At the GGA-PBEsol level, LaAuIn$_{5}$ (space group P4/mmm) shows a stiffness matrix element C33 of 99.37 GPa, a stiffness matrix element C44 of 21.32 GPa, a ν$_{H}$ of 0.322, a polycrystalline longitudinal elastic wave velocity v$_{l}$ of 3.384 km s⁻¹, a polycrystalline shear wave velocity of 1.733 km s⁻¹ and a Θ$_{D}$ (elastic) of 198.2 K.
According to GGA-PBEsol, ZrTi$_{2}$CuO (space group I4/mcm) has a stiffness matrix element C33 of 298.8 GPa, a stiffness matrix element C44 of 19.01 GPa and a ν$_{H}$ of 0.365.
At the rVV10 level, Cr3S2 (space group I4/mmm) shows a stiffness matrix element C33 of 81.78 GPa, a stiffness matrix element C44 of 3.15 GPa and a ν$_{H}$ of 0.330.
According to HSE, Na$_{3}$WO$_{3}$F$_{3}$ (space group R3) has a stiffness matrix element C33 of 70.11 GPa, a stiffness matrix element C44 of 25.58 GPa, a ν$_{H}$ of 0.269, a polycrystalline longitudinal elastic wave velocity v$_{l}$ of 4.306 km s⁻¹, a polycrystalline shear wave velocity of 2.421 km s⁻¹ and a Θ$_{D}$ (elastic) of 336.8 K.